A zinc interstitial adjacent to a nitrogen atom occupying an oxygen lattice site in OZn (charge +2, spin 1/2, about C1 symmetry, nucleus: Zn with 3 O at 1.95 to 1.97 Å and 1 N at 2.09 Å, 2.09 Å from the atom with the most spin) was studied in PBEsol on HSE06 geometries, where its eQV_zz/h (⁶⁷Zn) equals 12.8 MHz and its spin density integrated over the atom's Voronoi cell equals 0.042 electrons.